First-principles data

| crystal | case | theory | remark | binding energy of the Mo 3d5/2 photoemission line (zero at the Fermi level, calibrated using one measured line) [eV] | XPS chemical shift of Mo 3d5/2 from the substrate component [eV] |
|---|---|---|---|---|---|
| 0.5 ML O(3-fold hollow)/Mo(110)-(2×1) | surface Mo atom (bonded to 2 O and 10 Mo, and to C of the adsorbate; 1.1 Å below the adsorbate-free surface's top heavy atom) beside reacted AlMe2Cl (split into CH3AlCl (on Mo and O) and CH3 (on Mo)), areal coverage of 0.89 per square nanometer | RPBE ΔSCF on r²SCAN+rVV10 geometries | its lab check passed, but had no case like this; other products may be lower | 228.31 | 0.41 |